{"formula": "Ac3Rh2", "sg": "R-3c", "xc": "r2SCAN", "net magnetization [μ_B/atom]": 0.00}
{"formula": "MoFe31Pd32", "sg": "I4/mmm", "xc": "r2SCAN", "density [g/cm³]": 9.88, "decomposition energy (negative if stable) [meV per atom]": 19, "cohesive energy [eV/atom]": 4.50, "DOS(EF) [per eV per atom]": 0.60}
{"formula": "defect chalcopyrite CdIn2Se4", "sg": "I-4", "xc": "r2SCAN+rVV10", "elastic shear modulus [GPa]": 16, "E [GPa]": 42}
{"formula": "Ba16SbP7O24N8", "sg": "Cm", "xc": "r2SCANh", "volume per atom [Å3/atom]": 16.4}
{"formula": "Cu3VO4", "sg": "I-42m", "xc": "r2SCAN", "remark": "no self-trapped carrier was found", "EST (hole) [eV]": 0.00}
{"formula": "Ta6W3Ru", "sg": "P21/m", "xc": "r2SCAN", "density [g/cm³]": 17.21, "decomposition energy (negative if stable) [meV per atom]": 13, "cohesive energy [eV/atom]": 7.98, "DOS(EF) [per eV per atom]": 0.52}
{"formula": "γ-Zn3(PO4)2", "experimental value": "Zn3(PO4)2 (monoclinic): density = 4 g/cm³ (288 K)", "xc": "r2SCAN", "density [g/cm³]": 4.02, "decomposition energy (negative if stable) [meV per atom]": -17, "cohesive energy [eV/atom]": 4.71}
{"formula": "Sm2Te5", "sg": "Cmcm", "xc": "r2SCAN+rVV10", "volume per atom [Å3/atom]": 30.3}
{"formula": "Cd3Re(H2PO3)8·4H2O", "sg": "P1", "xc": "r2SCAN", "volume per atom [Å3/atom]": 10.2}
{"formula": "Mo2Ga2C", "sg": "P63/mmc", "xc": "r2SCAN", "degree of elongation of the equilibrium particle shape": 1.26, "flatness of the Wulff construction": 1, "largest {hkl} Wulff area fraction [%]": 43, "mean specific surface energy of the Wulff polyhedron [J m-2]": 1.74, "formation energy at a particle size of 5 nm [eV/atom]": 0.057, "Wulff shape sphericity Ψ": 0.90}
{"formula": "Fe3Co4Ge2", "sg": "P-3m1", "case": "isolated Cd impurity", "xc": "r2SCAN", "E_sol(Cd) [eV]": 1.42, "solution energy of Cd at the solubility limit [eV]": 1.42, "change in crystal volume on incorporating a single cadmium impurity [Å^3]": 6.7}
{"formula": "michenerite (BiPdTe)", "case": "(201) face", "xc": "r2SCAN+rVV10", "work function Φ [eV]": 4.63}